Within DFT (r2SCAN), Bi2W3O12 (Pca21) is found to have a magnetization M of 0.00 μ_B/atom.